Computed values

- initially clean α-Al₂O₃(0001) surface after adsorption of 7.3 HBr molecules per nm², cell area 1.37 nm²: HSE06//r²SCAN+rVV10 (remark: a rebuilt layer, which a real surface needn't reach) shift of the vacuum level from the unmodified surface, relative to the potential deep in the slab 2.42 eV
- (0001)-oriented GaN with OH (θ = 0.75) and H₂O (θ = 0.25) on separate top Ga atoms, after F-for-OH substitution at an areal density of 1.0 × 10¹⁴ cm⁻², cell area 1.05 nm²: rev-vdW-DF2//r²SCAN+rVV10 (remark: the polar slab has an unscreened field; the starting surface has a lower form) shift of the vacuum level from the unmodified surface, relative to the potential deep in the slab 0.16 eV
- a rearranged form of fluorinated monoclinic ZrO2(-111), with F, after replacing 3.0 O per nm² by 2 F each, 1.33 nm² cell: rev-vdW-DF2//r²SCAN+rVV10 (remark: a rebuilt layer, which a real surface needn't reach) shift of the vacuum level from the unmodified surface, relative to the potential deep in the slab -0.23 eV
- OH-covered amorphous HfO₂ (6.7 nm⁻²) at a HF coverage of 3.3 nm⁻², cell area 1.20 nm²: RPBE//r²SCAN+rVV10 (remark: a rebuilt layer, which a real surface needn't reach; one patch of a glass that a learned potential made) shift of the vacuum level from the unmodified surface, relative to the potential deep in the slab 0.46 eV
- AlN(101̄0) surface carrying 8.6 adsorbed chlorine atoms per nm², with no adsorbates beforehand, cell area 0.93 nm²: HSE06//r²SCAN+rVV10 (remark: a rebuilt layer, which a real surface needn't reach) shift of the vacuum level from the unmodified surface, relative to the potential deep in the slab 2.40 eV
- (101̄0) face of β-Si₃N₄, initially adsorbate-free, following HCl uptake of 0.8 molecules/nm², cell area 1.32 nm²: r²SCAN+rVV10 (remark: a rebuilt layer, which a real surface needn't reach) shift of the vacuum level from the unmodified surface, relative to the potential deep in the slab -0.15 eV
- initially unpassivated, dimerized silicon (100) in the buckled p(2×2) structure, after adsorbing 6.8 chlorine atoms per nm², cell area 1.18 nm²: rev-vdW-DF2//r²SCAN+rVV10 (remark: r2SCAN+rVV10 missed its lab check on level shifts) shift of the vacuum level from the unmodified surface, relative to the potential deep in the slab 0.70 eV
- 2×1-reconstructed Si₀.₅Ge₀.₅(100) surface, one Cl per dimer atom, after 1.6 Cl per square nanometre are replaced by F, cell area 1.23 nm²: r²SCAN+rVV10 (remark: one random arrangement of the alloy; this method missed its lab check on level shifts) shift of the vacuum level from the unmodified surface, relative to the potential deep in the slab 0.14 eV
- InP(110) surface carrying 1.4 adsorbed hydrogen atoms per nm², with no adsorbates beforehand, cell area 1.47 nm²: rev-vdW-DF2//r²SCAN+rVV10 (remark: r2SCAN+rVV10 missed its lab check on level shifts) shift of the vacuum level from the unmodified surface, relative to the potential deep in the slab -0.27 eV
- initially adsorbate-free anatase TiO₂(101) with 1.7 × 10¹⁴ O atoms/cm² replaced, 2 Br for each O, cell area 1.16 nm²: HSE06//r²SCAN+rVV10 shift of the vacuum level from the unmodified surface, relative to the potential deep in the slab 0.81 eV
- α-cristobalite SiO₂(101) with 4.9 Q3 silanols per nm² before adsorption, after taking up 1.2 HCl per nm², cell area 1.63 nm²: r²SCAN+rVV10 shift of the vacuum level from the unmodified surface, relative to the potential deep in the slab 0.28 eV
- initially clean bixbyite Y₂O₃(111) after adsorption of 1.5 HF/nm², cell area 1.94 nm²: r²SCAN+rVV10 shift of the vacuum level from the unmodified surface, relative to the potential deep in the slab -0.34 eV
- initially bare MgO(100), after replacing 11.4 O per nm² by 2 F each, cell area 1.41 nm²: rev-vdW-DF2//r²SCAN+rVV10 (remark: a rebuilt layer, which a real surface needn't reach; the slab may be too thin) shift of the vacuum level from the unmodified surface, relative to the potential deep in the slab 0.96 eV
- H adsorbed on clean diamond C(100)-2×1 with unbuckled dimers, 11.9 atoms/nm², cell area 1.01 nm²: HSE06//r²SCAN+rVV10 (remark: r2SCAN+rVV10 missed its lab check on level shifts; r2SCAN+rVV10's magnetism here may be an artefact) shift of the vacuum level from the unmodified surface, relative to the potential deep in the slab -2.10 eV
- rearranged fluorinated wurtzite ZnO(101̄0) with surface F, after 1.5 O/nm² are each replaced by 2 F, cell area 1.34 nm²: RPBE//r²SCAN+rVV10 (remark: a rebuilt layer, which a real surface needn't reach) shift of the vacuum level from the unmodified surface, relative to the potential deep in the slab 0.26 eV
- (111) surface of cubic bixbyite In₂O₃, initially clean, after substitution of 2 Cl for each of 0.6 O atoms per nm², cell area 1.78 nm²: HSE06//r²SCAN+rVV10 shift of the vacuum level from the unmodified surface, relative to the potential deep in the slab 0.26 eV